Calculations on ordered Ge0.25Si0.75 (space group P-4m2) with GW (G₀W₀@PBEsol) yield a calculated smallest direct gap of 1.104 eV. Calculations on Rb2Li3VO4 (space group Ibam) with r²SCAN yield a calculated gap between filled and empty bands at the mesh's k-points, which can be wider than the band gap (0 if under 0.1 eV) of 1.20 eV. Calculations on fcc Pd with r²SCAN yield a density of states within about 0.2 eV of the Fermi level of 2.067 states/eV per atom, a mean Fermi velocity of 2.897 10⁵ m/s, a shear modulus (Hill average) of 41.47 GPa, a Young's modulus (Hill average) of 115.8 GPa, an elastic constant C11 of 215.6 GPa and an elastic constant C12 of 171.9 GPa. Measurements on Pd (Fm-3m) find a shear modulus of 48.3 GPa, a Young's modulus of 123 GPa (fcc), a C11 of 234.1 GPa and a C12 of 177.1 GPa (single crystal, 293 K, ultrasonic). With PBE, we obtain for Fe6CoNi (space group P4/mmm) a volume of 11.6 Å³/atom.